First-principles data

With r2SCAN+rVV10, we obtain for PbGdCuSe₃ (#63) a formation energy of -1.17 eV per atom.
Calculations on La(HCO2)3 (R3m) with r2SCAN yield a formation energy of -1.56 eV per atom.
With r2SCAN, we obtain for RbCu(CO₃)₂ (#148) a formation energy of -1.36 eV per atom.
Calculations on Ba₂Sr₆PtIn (#225) with r2SCAN yield a formation energy of -0.30 eV per atom.
Calculations on Ca2GdBiO6 (R3) with r2SCAN yield a formation energy of -2.62 eV per atom.
With r2SCAN+rVV10, we obtain for La₄AuAsTe₂ (#10) a formation energy of -1.57 eV per atom.
Calculations on ZrTi₄N₂ (#166) with r2SCAN yield a formation energy of -1.16 eV per atom.
Calculations on Ac₃Zn₂MnO₉ (#164) with r2SCAN+U yield a formation energy of -2.77 eV per atom.